First-principles data

## Al3 Mn1 Y2 (#166)
r²SCAN results
colour CIELAB (L*): 79
colour CIELAB (a*): 1
colour CIELAB (b*): 6
colour CIELAB (C*): 6

## Ta5Nb7 (Cmmm)
r²SCAN results
colour CIELAB (L*): 74
colour CIELAB (a*): 3
colour CIELAB (b*): -3
colour CIELAB (C*): 4

## Co5 Ti4 V3 (#38)
r²SCAN results
volume: 12.9 Å³/atom

## Ba1 In2 Mg1 Rh1 (#123)
r²SCAN results
mean Bader basin volume (Ba): 30.6 Å³
mean Bader basin volume (Mg): 10.9 Å³
mean Bader basin volume (Rh): 33.8 Å³
mean Bader basin volume (In): 30.5 Å³